[r2SCAN+rVV10] hydroxylated α-cristobalite SiO2(101) (single silanols, 4.9 OH/nm²), reaction O-GaMe2* + OH → O-GaMe(CH2)* + H2O (hydrogen abstraction by a radical; following O-H* + GaMe3 → O-GaMe2* + CH4; the grafted Ga is bonded to one O and one OH of the surface), simulation box cross-sectional area: 1.63 nm2 (remark: the saddle may be that of another motion; so low a frequency is only rough): lower bound for the imaginary frequency ν‡ at the saddle point = 53 cm⁻¹
[r2SCAN+rVV10] clean Si0.5Ge0.5(100)-p(2×2) with buckled dimers, etch step (*Ge)(*GeCl)(*Si)SiCl → (*Ge)(*Si)SiCl2 + *Ge (Cl moving from its neighbour; once the site has reacted with 1 Cl2), simulation box with 1.22 nm² in-plane area (remark: one random arrangement of the alloy; so low a frequency is only rough): ν_imag(TS) (lower bound) = 121 cm⁻¹